crystal; symmetry; method; remark; mixing enthalpy with respect to R-3m LaSAt and R-3m LaSeAt [meV per atom]
La4SeS3At4; Cm, no. 8; LDA; doubtful: it includes the strain energy of another functional's geometry; 5.029